Simulation summary

[DFT (PBE)] PdSe2 [Pa-3], -0.8% biaxial strain in the (111) plane: unit-cell parameter a = 6.255 Å, D_calc = 7.178 g/cm³, mean nearest-neighbor separation = 2.495 Å, d_min(Pd–first shell) = 2.609 Å, longest Pd–X distance (X = first-shell neighbor) = 2.633 Å, strain along the (111) plane normal = 0.939 %; vs measured: unstrained PdSe2 (distorted pyrite-type orthorhombic, Pbca): density 6.77 g/cm³
[DFT (PBEsol)] monoclinic Sr3Pt2S7 [C2/m], under 1 GPa: unit-cell parameter a = 6.520 Å, lattice parameter b = 6.519 Å, lattice constant c = 12.41 Å, D_calc = 5.727 g/cm³, mean nearest-neighbor separation = 2.517 Å, average distance from the Pt site to its 6 nearest neighbors = 2.399 Å
[DFT (PBE)] tetragonal Ba2HfO4 [I4/mmm]: unit-cell parameter a = 4.193 Å, lattice constant c = 13.62 Å, D_calc = 7.169 g/cm³, mean nearest-neighbor separation = 2.272 Å, longest Ba–X distance (X = first-shell neighbor) = 2.967 Å
[DFT (PBE)] tetragonal GeSi7 [I-42m], (001) in-plane biaxial strain of -1.5%: unit-cell parameter a = 5.426 Å, lattice constant c = 11.14 Å, D_calc = 2.727 g/cm³, mean nearest-neighbor separation = 2.362 Å, d_min(Ge–first shell) = 2.408 Å, longest Ge–X distance (X = first-shell neighbor) = 2.408 Å
[DFT (PBE)] YInGa2O6 [Cm], -1.2% uniaxial strain along [100]: unit-cell parameter a = 12.24 Å, lattice parameter b = 3.391 Å, lattice constant c = 6.168 Å, D_calc = 5.736 g/cm³, mean nearest-neighbor separation = 1.965 Å, d_min(Ga–first shell) = 1.855 Å
[DFT (PBE)] trigonal Ga2PSb [P3m1], (0001) in-plane biaxial strain of -2%: unit-cell parameter a = 4.049 Å, lattice constant c = 6.886 Å, D_calc = 4.963 g/cm³, mean nearest-neighbor separation = 2.449 Å, d_min(P–first shell) = 2.386 Å, longest P–X distance (X = first-shell neighbor) = 2.450 Å
[DFT (PBE)] orthorhombic Li4TiO4 [Cmcm], uniaxially strained by +1% along [001]: unit-cell parameter a = 7.944 Å, lattice parameter b = 7.424 Å, lattice constant c = 6.234 Å, D_calc = 2.523 g/cm³, mean nearest-neighbor separation = 1.896 Å, d_min(Ti–first shell) = 1.837 Å
[DFT (PBE)] trigonal Ti2NbAlC2 [P3m1], under 9 GPa: unit-cell parameter a = 3.061 Å, lattice constant c = 18.37 Å, D_calc = 5.338 g/cm³, mean nearest-neighbor separation = 2.220 Å, d_min(Al–first shell) = 2.797 Å, longest Al–X distance (X = first-shell neighbor) = 3.061 Å
[DFT (PBE)] trigonal ScGa2AlN4 [P3m1], under 4 GPa: unit-cell parameter a = 3.241 Å, lattice constant c = 10.47 Å, D_calc = 4.661 g/cm³, mean nearest-neighbor separation = 1.950 Å, d_min(Al–first shell) = 1.877 Å, longest Al–X distance (X = first-shell neighbor) = 1.944 Å
[DFT (PBE)] orthorhombic Ta6Cr3Mn3C2 [Imm2]: unit-cell parameter a = 8.098 Å, lattice parameter b = 8.110 Å, lattice constant c = 11.46 Å
[r2SCAN+D3(BJ)] BiSbS3 [Immm], at 6 GPa: unit-cell parameter a = 4.315 Å, lattice parameter b = 5.075 Å, lattice constant c = 20.19 Å, D_calc = 6.412 g/cm³, mean nearest-neighbor separation = 2.617 Å, d_min(S–first shell) = 2.537 Å
[DFT (PBEsol)] HfSnC2O8 [I-4m2], at 1.5 GPa: unit-cell parameter a = 6.416 Å, lattice constant c = 5.388 Å, D_calc = 6.727 g/cm³, mean nearest-neighbor separation = 1.520 Å